Simulation summary

Al2B (#164) | DFT-r2SCAN | formation energy: 0.02 eV/atom
BN (#216), +1% biaxial (111) strain at constant perpendicular cell length | DFT-HSE06 | computed energy band gap: 5.85 eV; vs experiment: unstrained BN (zincblende, F-43m): band gap 6.4 eV (300 K)